First-principles data

| Crystal | Symmetry | Case | Theory | Remark | Result |
|---|---|---|---|---|---|
| Si3GeSn2 | Imm2 | (100) surface plane, 4.1 Å film, hydrogen-capped | revPBE | doubtful: it includes the strain energy of another functional's geometry | surface energy γ relative to the bulk crystal and gas-phase H2 0.250 J/m2 |
| ordered Zn0.5Cd0.5S | Cm | - | r2SCAN | - | theoretical energy gap 2.04 eV |
| Pt2Al3 intermetallic | P-3m1 | (10-10) surface plane, 3.6 Å film | LDA | - | electron work function 4.55 eV |
| AsP2N5 | Cm | - | GLLB-SC | - | theoretical energy gap 4.26 eV |
| MgZn2O3 (magnesium zinc oxide) | Imm2 | (010) surface plane, 14.5 Å film | rigid-ion Morse (force field) | - | surface energy σ 1.28 J/m2 |
| wurtzite CdTe | P63mc | Mn substituting for Cd, under +1.6% of biaxial strain in the (0001) plane, 12.5% Mn | PBEsol | - | a-axis lattice constant 4.642 Å; unit cell dimension c 7.375 Å; average nearest-neighbor distance at the 4-coordinate dopant site 2.721 Å; relative change in volume per atom -1.105 % |
| LaMn2Ge2 | I4/mmm | neutral Ge vacancy, 25-atom cell, from the pure elements | PW91 | doubtful: it includes the strain energy of another functional's geometry | formation energy E_f 3.00 eV |
| ordered FeTe0.5S1.5 | Pm | - | r2SCAN | doubtful | electron effective mass 1.01 m_e |
| ordered RuGe0.25Si0.75 | R3 | neutral hydrogen interstitial, 32-atom cell, from the pure elements | PET-MAD-S 1.6 (machine-learned potential) | - | formation energy E_f 0.40 eV |
| NbW3S8 (niobium tungsten sulfide) | Pmm2 | neutral vacancy on the tungsten sublattice (site 1 of 3), 24-atom cell, from the pure elements | MACE-MPA-0 (machine-learned potential) | doubtful: it includes the strain energy of another functional's geometry | formation energy E_f 4.40 eV |
| AlB2P2As | P3m1 | (11-20) surface plane, 6.7 Å film | SevenNet-l3i5 (machine-learned potential) | - | surface energy σ 1.01 J/m2 |
| Li2CrO3 | C2/c | (001) surface, 9.3 Å film | PBE | - | largest atomic spin magnetic moment 1.927 Bohr magnetons |
| Nb2VMoO6 (niobium vanadium molybdenum oxide) | R3 | - | PBEsol | - | E_f -2.23 eV atom⁻¹ |
| layered LiNbO2 | - | chlorine incorporated on the oxygen sublattice, 1 in 16 | r2SCAN | - | a-axis lattice constant 2.923 Å; unit cell dimension c 10.67 Å; average nearest-neighbor distance at the 6-coordinate dopant site 2.347 Å; relative change in volume per atom 3.933 % |
| SrAg2Si2 (strontium silver silicide) | I4/mmm | (100) surface plane, 8.6 Å film | PBEsol | doubtful: it includes the strain energy of another functional's geometry | surface energy σ 1.22 J/m2 |
| 3R-NbSe2 | - | 2D slab, 1 layer | LDA | doubtful: it includes the strain energy of another functional's geometry | E_f -0.82 eV atom⁻¹ |
| Nb8N5 | Cmmm | - | PBE | - | electronic density of states near the Fermi level (within about 0.4 eV) 0.532 states/eV per atom |
| 1T-SnSe2 | - | 2D slab, 3 layers | LDA | - | ionization energy 6.12 eV |
| Ga7AsSb6 | R3m | - | r2SCAN | - | E_f -0.25 eV atom⁻¹ |
| GaAlPSb | P3m1 | (11-20) surface plane, 8.2 Å film | PBEsol | - | ionization energy 5.07 eV |
| In4GaAlN6 (indium gallium aluminum nitride) | Cm | - | MACE-MPA-0 (machine-learned potential) | - | G_VRH 63.85 GPa; Young's modulus (Voigt–Reuss–Hill average) 164.3 GPa; Voigt-Reuss-Hill Poisson ratio ν_VRH 0.287; empirical Vickers hardness estimate 9.641 GPa; longitudinal wave speed c_L in a polycrystal 5.862 km/s; transverse sound velocity v_t of the polycrystalline aggregate 3.205 km/s |
| MgSn2Br6 (magnesium tin bromide) | P-31m | (10-10) surface plane, 18.2 Å film | vdW-DF-C09 | - | EA 3.75 eV |
| WMoTe4 | Cm | - | PET-MAD-S 1.6 (machine-learned potential) | doubtful: it includes the strain energy of another functional's geometry | E_f -0.19 eV atom⁻¹ |
| RuAl2 | I4/mmm | (100) surface, 9.5 Å film | PBE | - | average nearest-neighbor distance 2.570 Å; film thickness t from the outermost nuclear positions 7.826 Å; shortest interatomic contact 2.498 Å |